{"compound": "BaSrZrSnO6", "space_group": "P42/mmc, #131", "method": "PBEsol", "formation energy [eV per atom]": -2.9}